First-principles data

When a C atom (bonded to 2 C and Si) of intact adsorbed SiPh(OMe)3 on dried amorphous SiO2 surface with strained, exposed Si and a free OH density of 1.4 nm⁻² (coverage 0.69 per nm²) is calculated with r²SCAN+rVV10 (remark: one small patch, and a learned potential made the glass; the surface is metastable, as it has a lower form; at best metastable, as a reacted form is lower), the length of the C–C bond is 1.40 Å, the d(C–Si) is 1.84 Å and the height above the topmost non-hydrogen atom of the adsorbate-free surface is 2.1 Å.
When a surface C atom (bonded to 3 C, and to Mo of the adsorbate; 0.1 Å above the adsorbate-free surface's top heavy atom) beside the adsorbed product of the step C-H* + MoO2Cl2 → C-MoO2Cl* + HCl on H-terminated diamond(111) surface, one H atom per outermost C atom (coverage 1.14 per nm²) is calculated with r²SCAN+rVV10 (remark: the product may have lower forms), the length of the C–C bond is 1.54 Å and the d(C–Mo_ads) is 2.25 Å.
When C on B's site next to C on N's site in h-BN [P63/mmc] (at the measured lattice, charge 0, C2v symmetry) is calculated with HSE06 hybrid DFT, the bond length r(C–C) in the defect center is 1.372 Å.
When interstitial C next to interstitial O in 4H-SiC [P63mc] (4H polytype, charge -1, Cs symmetry) is calculated with PBEsol at r²SCAN's lattice, the bond length r(C–C) in the defect center is 1.407 Å and the O-C bond distance at the defect site is 1.411 Å.